{"formula": "a-InGaZnO₄ (low density, 4.75 g/cc)", "case": "O atom (bonded to 1 Ga and 2 Zn; 3.75 Å from the defect) at an O vacancy (charge +2; the missing O was bonded to 1 In, 1 Ga and 1 Zn; nearest metals In at 2.3 Å, Zn at 2.4 Å, Ga at 2.7 Å, Zn at 2.9 Å and Zn at 3.5 Å)", "xc": "HSE06 on r2SCAN geometries", "remark": "such values missed their lab check; a learned potential made the glass; includes a lasting rearrangement of the glass", "quadrupole coupling C_Q of ¹⁷O [MHz]": 4.86}